Computed values

| Crystal | Symmetry | Case | Method | Remark | Result |
|---|---|---|---|---|---|
| 4Hb-TaSe2 | P63/mmc | Sn substituting for Se (site 2 of 2), 1 in 24 | rev-vdW-DF2 | - | average DOS within approximately ±0.4 eV of the Fermi level 0.544 states/eV per atom |
| Ti5Ni7 intermetallic | P-3m1 | Al substitutional on Ni (Al_Ni) (12-fold site), 1 in every 21 substituted | r²SCAN | - | average DOS within approximately ±0.4 eV of the Fermi level 1.132 states/eV per atom |
| niobium molybdenum nitride NbMo3N4 | P3m1 | W substitutional on Nb (W_Nb) (site 1 of 2), 16.7% W doping | OFR2 | - | average DOS within approximately ±0.4 eV of the Fermi level 0.372 states/eV per atom |
| iridium nickel germanide IrNi3Ge2 | Pmc21 | Al substitutional on Ge (Al_Ge) (next to 4 Ir and 5 Ni), 1 in every 8 substituted | r²SCAN+rVV10 | - | average DOS within approximately ±0.4 eV of the Fermi level 0.454 states/eV per atom |
| FeCo3 intermetallic | Pm-3m | - | AM05 | - | average DOS within approximately ±0.4 eV of the Fermi level 1.207 states/eV per atom; DOS spin polarization near EF -41.48 %; maximum spin magnetic moment on a single atom 2.534 μ_B |
| cerium manganese iron germanide Ce2Mn3FeGe4 | C222 | - | PBEsol | doubtful | average DOS within approximately ±0.4 eV of the Fermi level 2.188 states/eV per atom; DOS spin polarization near EF -10.31 % |
| UNCl (uranium nitride chloride) | P4/nmm | Ta substitutional on U (Ta_U), 1 in every 8 substituted | PBEsol | doubtful | average DOS within approximately ±0.4 eV of the Fermi level 1.513 states/eV per atom; DOS spin polarization near EF 91.38 % |
| FeAuZn intermetallic | P4/nmm | Ni substitutional on Fe (Ni_Fe), 1 in every 8 substituted | HISS | - | average DOS within approximately ±0.4 eV of the Fermi level 0.270 states/eV per atom; DOS spin polarization near EF -21.09 %; total magnetization of the cell 20.86 μ_B; maximum spin magnetic moment on a single atom 3.240 μ_B |
| Sc2Rh3Sn2 intermetallic | Cm | - | HSE06 | - | average DOS within approximately ±0.4 eV of the Fermi level 0.293 states/eV per atom |
| HfZr3Zn8 intermetallic | P3m1 | neutral Zr antisite on the Zn site (Zr_Zn) (site 1 of 4), supercell of 36 atoms | PBEsol | - | average DOS within approximately ±0.4 eV of the Fermi level 0.881 states/eV per atom |
| lanthanum gallium antimonide La4GaSb | C2/c | neutral La antisite on the Sb site (La_Sb), supercell of 24 atoms | mBEEF | - | average DOS within approximately ±0.4 eV of the Fermi level 1.097 states/eV per atom |
| tantalum tungsten nitride TaWN | P4/nmm | Zr substitutional on Ta (Zr_Ta), 1 in every 8 substituted | WC | - | average DOS within approximately ±0.4 eV of the Fermi level 0.269 states/eV per atom |
| FeZn2Al6 intermetallic | P-62m | - | MS2 | - | average DOS within approximately ±0.4 eV of the Fermi level 0.389 states/eV per atom |
| magnesium lanthanum zinc silicide MgLa2Zn4Si3 | C222 | - | mTASK | - | average DOS within approximately ±0.4 eV of the Fermi level 0.256 states/eV per atom |
| Ta4SnC2As | P-6m2 | Zr substituting for Ta (site 1 of 2), 1 in 16 | HSE06 | - | average DOS within approximately ±0.4 eV of the Fermi level 0.331 states/eV per atom |
| Pd2In3 intermetallic | P-3m1 | Ga substitutional on In (Ga_In) (11-fold site), 1 in every 27 substituted | HSE06 | - | average DOS within approximately ±0.4 eV of the Fermi level 0.225 states/eV per atom |
| Sc6NiZn5 intermetallic | Cmmm | neutral vacant Sc site (Va_Sc) (next to 1 Ni, 6 Sc and 7 Zn), supercell of 36 atoms | HISS | - | average DOS within approximately ±0.4 eV of the Fermi level 0.477 states/eV per atom |
| Co3Ni5 intermetallic | Pmm2 | neutral vacant Ni site (Va_Ni) (site 3 of 5), supercell of 32 atoms | r²SCAN+rVV10 | - | average DOS within approximately ±0.4 eV of the Fermi level 1.017 states/eV per atom; DOS spin polarization near EF -72.93 %; total magnetization of the cell 36.52 μ_B; maximum spin magnetic moment on a single atom 2.036 μ_B |
| Co3NiAs3S5 | R3 | - | LDA | - | average DOS within approximately ±0.4 eV of the Fermi level 0.540 states/eV per atom |
| cubic Laves phase lanthanum dialuminide | - | - | r²SCAN-L | - | average DOS within approximately ±0.4 eV of the Fermi level 0.550 states/eV per atom |
| In2S (diindium sulfide) | R-3m | neutral In self-interstitial (In_i), supercell of 24 atoms | HSE12s | - | average DOS within approximately ±0.4 eV of the Fermi level 0.274 states/eV per atom |
| PdAl intermetallic | P213 | Zr substitutional on Pd (Zr_Pd), 1 in every 16 substituted | HSE06 | - | average DOS within approximately ±0.4 eV of the Fermi level 0.201 states/eV per atom |
| phi-AgIn2 | - | Y substitutional on Ag (Y_Ag), 12.5% Y doping | HSE06 | - | average DOS within approximately ±0.4 eV of the Fermi level 0.357 states/eV per atom |
| Ta2CrC3 | P-3m1 | - | HSE06 | - | average DOS within approximately ±0.4 eV of the Fermi level 0.184 states/eV per atom; DOS spin polarization near EF -1.90 %; maximum spin magnetic moment on a single atom 2.522 μ_B |